carbon-doped oxide (SiCOH) with two CH3 for every three Si (amorphous Si27C18O45H54 model), one CO molecule, saddle-point configuration at one amorphous cell's bottleneck, nearest atom 1.38 Å from the bottleneck center in the gas-free matrix, minimum penetrant–matrix distance O–H 2.39 Å; r2SCAN+rVV10 (remark: the glass is a bond-switching model; one of the path's saddles is unconfirmed, so the barrier may be too low); maximum guest harmonic frequency in the frozen-host approximation 2180 cm-1; ω_harm of the guest (2nd highest mode, fixed host) 160 cm-1; 3rd highest harmonic frequency of the guest (host atoms fixed) 140 cm-1; guest harm. vib. freq. (4th highest, glass fixed) 140 cm-1; guest harm. vib. freq. (5th highest, glass fixed) 90 cm-1
borophosphosilicate glass (BPSG) with 3 B and 2 P atoms per 14 Si atoms (Si28B6P4O75 cell), one NH3 molecule, migration saddle point at a single cell's bottleneck, within a ring of 8 Si, 1 B, 2 P and 11 O, nearest atom of the unperturbed glass 2.25 Å from the center, H–O the shortest contact at 2.10 Å; r2SCAN+rVV10 (remark: the glass is a bond-switching model; the barrier is only a lower bound for its path; a lower path may be missing); maximum guest harmonic frequency in the frozen-host approximation 3640 cm-1; ω_harm of the guest (2nd highest mode, fixed host) 3590 cm-1; 3rd highest harmonic frequency of the guest (host atoms fixed) 3470 cm-1; guest harm. vib. freq. (4th highest, glass fixed) 1640 cm-1; guest harm. vib. freq. (5th highest, glass fixed) 1600 cm-1; guest harm. vib. freq. (6th highest, glass fixed) 1010 cm-1
amorphous silicon oxycarbide with 9% C and no H (modelled as Si42C10O64), one NH3 molecule, at one cell's lowest site, centred 2.19 Å from the nearest atom of the undisturbed glass, closest contact N to Si 1.98 Å, at rest; r2SCAN+rVV10 (remark: the glass is a bond-switching model; for the intact gas, which may also react with the glass); guest harm. vib. freq. (7th highest, glass fixed) 840 cm-1; guest harm. vib. freq. (8th highest, glass fixed) 760 cm-1; guest harm. vib. freq. (9th highest, glass fixed) 390 cm-1; guest harm. vib. freq. (10th highest, glass fixed) 300 cm-1; guest harm. vib. freq. (11th highest, glass fixed) 190 cm-1; guest harm. vib. freq. (12th highest, glass fixed) 140 cm-1
organosilicate glass (SiCOH) with one methyl group to each Si (modelled as Si22C22O33H66), one CH4 molecule, at one cell's lowest site, centred 2.48 Å from the nearest atom of the undisturbed glass, closest contact H to H 2.23 Å, at rest; r2SCAN+rVV10 (remark: the glass is a bond-switching model); guest harm. vib. freq. (13th highest, glass fixed) 130 cm-1; guest harm. vib. freq. (14th highest, glass fixed) 120 cm-1
a-Al2O3, one H2O molecule, most stable site in a single supercell, center 2 Å from the nearest unperturbed host atom, shortest guest–host distance d(H–O) = 1.42 Å, static; r2SCAN+rVV10 (remark: a learned potential made the glass; for the intact gas, which may also react with the glass); guest harm. vib. freq. (7th highest, glass fixed) 590 cm-1; guest harm. vib. freq. (8th highest, glass fixed) 390 cm-1; guest harm. vib. freq. (9th highest, glass fixed) 250 cm-1
Si40O40N18C10H14 model of amorphous SiOCN with 11 at.% hydrogen, one H2 molecule, at rest in the deepest energy well of a single cell, centered 2.63 Å from the closest atom of the undisturbed matrix, with a closest H–H contact of 2.58 Å; r2SCAN+rVV10 (remark: the glass is a bond-switching model); maximum guest harmonic frequency in the frozen-host approximation 4340 cm-1; ω_harm of the guest (2nd highest mode, fixed host) 310 cm-1; 3rd highest harmonic frequency of the guest (host atoms fixed) 210 cm-1; guest harm. vib. freq. (4th highest, glass fixed) 160 cm-1; guest harm. vib. freq. (5th highest, glass fixed) 140 cm-1
amorphous SiO2 structure of typical density obtained via bond-switching moves, one CO2 molecule, most stable site in a single supercell, center 3.04 Å from the nearest unperturbed host atom, shortest guest–host distance d(C–O) = 3.04 Å, static; r2SCAN+rVV10 (remark: the glass is a bond-switching model); maximum guest harmonic frequency in the frozen-host approximation 2400 cm-1; ω_harm of the guest (2nd highest mode, fixed host) 1350 cm-1; 3rd highest harmonic frequency of the guest (host atoms fixed) 640 cm-1; guest harm. vib. freq. (4th highest, glass fixed) 640 cm-1; guest harm. vib. freq. (5th highest, glass fixed) 120 cm-1; guest harm. vib. freq. (6th highest, glass fixed) 90 cm-1
fluorosilicate glass (SiOF) with 7% F (modelled as Si36F8O68), one H2O molecule, at one cell's bottleneck, in a ring of 7 Si and 7 O atoms, centred 2.08 Å from the nearest atom of the undisturbed glass, closest contact H to O 2.17 Å, at the transition state; r2SCAN+rVV10 (remark: the glass is a bond-switching model; one of the path's saddles is unconfirmed, so the barrier may be too low); maximum guest harmonic frequency in the frozen-host approximation 3850 cm-1; ω_harm of the guest (2nd highest mode, fixed host) 3750 cm-1; 3rd highest harmonic frequency of the guest (host atoms fixed) 1600 cm-1; guest harm. vib. freq. (4th highest, glass fixed) 410 cm-1; guest harm. vib. freq. (5th highest, glass fixed) 360 cm-1; guest harm. vib. freq. (6th highest, glass fixed) 260 cm-1
hydrogenated amorphous silicon carbon nitride (SiCN:H) with 21 at.% H (model composition Si46N32C26H28), one NH3 molecule, saddle-point configuration at the bottleneck of a single glass model, ring made of 7 Si, 5 C and 2 N, centered 1.05 Å from the nearest atom of the undeformed glass, closest gas–glass pair H–H at 1.61 Å; r2SCAN+rVV10 (remark: the glass is a bond-switching model; for the intact gas, which may also react with the glass; one of the path's saddles is unconfirmed, so the barrier may be too low; a lower path may be missing); guest harm. vib. freq. (7th highest, glass fixed) 670 cm-1; guest harm. vib. freq. (8th highest, glass fixed) 540 cm-1; guest harm. vib. freq. (9th highest, glass fixed) 430 cm-1; guest harm. vib. freq. (10th highest, glass fixed) 320 cm-1; guest harm. vib. freq. (11th highest, glass fixed) 280 cm-1
hybrid organosilica glass (SiCOH) with CH2 substituted for one in four bridging oxygens (simulation cell Si32C16O48H32), one triplet O2 molecule, at one cell's bottleneck, in a ring of 7 Si and 7 O atoms, centred 2.43 Å from the nearest atom of the undisturbed glass, closest contact O to O 2.67 Å, at the transition state; r2SCAN+rVV10 (remark: the glass is a bond-switching model; the search can miss sites where the gas takes an electron or reacts); maximum guest harmonic frequency in the frozen-host approximation 1630 cm-1; ω_harm of the guest (2nd highest mode, fixed host) 220 cm-1; 3rd highest harmonic frequency of the guest (host atoms fixed) 200 cm-1; guest harm. vib. freq. (4th highest, glass fixed) 170 cm-1; guest harm. vib. freq. (5th highest, glass fixed) 150 cm-1
a-Si4O5N2, one CO2 molecule, most stable site in a single supercell, center 2.55 Å from the nearest unperturbed host atom, shortest guest–host distance d(C–O) = 2.62 Å, static; r2SCAN+rVV10 (remark: a learned potential made the glass; for the intact gas, which may also react with the glass); guest harm. vib. freq. (7th highest, glass fixed) 170 cm-1; guest harm. vib. freq. (8th highest, glass fixed) 150 cm-1; guest harm. vib. freq. (9th highest, glass fixed) 80 cm-1
a-HfSiO4, one H2O molecule, saddle-point configuration at one amorphous cell's bottleneck, nearest atom 1.93 Å from the bottleneck center in the gas-free matrix, minimum penetrant–matrix distance H–O 1.71 Å; r2SCAN+rVV10 (remark: a learned potential made the glass; for the intact gas, which may also react with the glass; the gas only turns or shifts at the saddle; the barrier is only a lower bound for its path); maximum guest harmonic frequency in the frozen-host approximation 3720 cm-1; ω_harm of the guest (2nd highest mode, fixed host) 3240 cm-1; 3rd highest harmonic frequency of the guest (host atoms fixed) 1640 cm-1; guest harm. vib. freq. (4th highest, glass fixed) 830 cm-1; guest harm. vib. freq. (5th highest, glass fixed) 620 cm-1; guest harm. vib. freq. (6th highest, glass fixed) 530 cm-1